* germanium, substitutional magnesium (MgGe), at the measured lattice, charge -1, spin 1/2, about Cs symmetry, nucleus: Ge with 4 Ge at 2.42 to 2.46 Å, 2.42 Å from the atom with the most spin, mean of 2 alike: DD-PBE0 on HSE06 geometries (remark: not fully relaxed; probably depends on the cell's size; sensitive to the k-mesh; the isotropic part lacks core polarization) isotropic ⁷³Ge hyperfine constant 1.21 MHz, ⁷³Ge axial hyperfine parameter b (defined by A∥ = a + 2b) -1.37 MHz
* rutile germanium dioxide (No. 136), substitutional chromium on the germanium site (CrGe), charge -1, spin 3/2, about D2h symmetry, nucleus: Ge with 6 O at 1.84 to 1.92 Å, 3.43 Å from the atom with the most spin, mean of 4 alike: r2SCAN on HSE06 geometries (remark: the isotropic part lacks core polarization) isotropic ⁷³Ge hyperfine constant -1.58 MHz, ⁷³Ge axial hyperfine parameter b (defined by A∥ = a + 2b) -0.10 MHz